DFT results

* Gd6AsO8 in Cm, far pair: HSE12s (remark: doubtful: it includes the strain energy of another functional's geometry) E_int of the pair (< 0 for attraction) -5.529 eV
* rhombohedral Al₆C₃N₂ in No. 166, Pt on the Al site (next to 1 C and 3 N), 1 in 24: PET-OMat-S (machine-learned potential) substitution energy E_sub 5.19 eV
* orthorhombic V₃O₇ in No. 59, neutral interstitial Li atom, 40-atom cell, V-rich: rVV10 formation enthalpy -2.77 eV
* Rb2NbCl6 in Fm-3m, (111) surface, 17.2 Å film: r²SCAN work function Φ 3.96 eV
* rhombohedral AuNi₃Sb₈ in No. 148: GGA-PBEsol elastic stiffness c33 147.8 GPa, elastic stiffness c44 52.46 GPa, Poisson's ratio (Hill) 0.304, isotropic aggregate VP 4.242 km s⁻¹, transverse wave speed cT in a polycrystalline solid 2.252 km s⁻¹, Debye temperature ΘD from the average sound velocity 271.4 K
* tetragonal ScSrSb in No. 129, neutral Sr vacancy, 24-atom cell: r²SCAN DOS within ~0.4 eV of EF 0.981 states/eV per atom
* TiMnSb in Pnma, (010) surface, 7.6 Å film: PBEsol+DMFT largest persistent d-electron local moment in the paramagnet 3.580 μ_B, largest instantaneous d-shell magnetic moment 3.705 μ_B
* tetragonal ZnHgSTe in No. 115, Al on the Hg site, 25% Al: r²SCAN lattice parameter a 4.249 Å, unit cell dimension c 11.89 Å, ⟨dNN⟩ (dopant site, 4-fold coordination) 2.451 Å, change in average atomic volume -0.836 %